First-principles data

DFT-r2SCAN predicts that LaPdAs in P6_3/mmc has a mass density of 7.90 g/cm3, an energy above the lowest-energy combination of other phases of -51 meV/atom, an atomization energy per atom of 5.03 eV per atom and a density of states at the Fermi level of 0.12 per eV per atom.
r2SCAN+rVV10 gives P4O3S6 in P2_1/m a lattice energy of 119.5 kJ/mol.
DFT-HSE06 predicts that gamma-calcium orthosilicate has a computed bandgap energy of 5.97 eV.
PET-MAD, on structures that it relaxed and DFT didn't predicts that the (001) surface of Sr2Pt5Cu5 in Pmmm (remark: on (001), with the saddle 0.04 eV below the gas) has an energy barrier for dissociating gaseous CO2 on the surface from a machine learning force field (MLFF), with structures optimised by the same model of 0.00 eV.